Computed values

film of HfO2 on SiO2-covered Si(001), model's 12 Hf atoms bonded to seven O in the amorphous HfO2 in a stack; PBEsol on HSE06 geometries (remark: atoms' shifts narrowly missed their lab check; one small model of the interface; the frozen core made Hf's shifts 21% too large in test molecules); mean initial-state Hf 4f binding-energy shift (relative to the mean line inside the amorphous HfO2) -0.02 eV; lowest initial-state Hf 4f binding-energy shift (relative to the mean line inside the amorphous HfO2) -0.32 eV; highest initial-state Hf 4f binding-energy shift (relative to the mean line inside the amorphous HfO2) 0.38 eV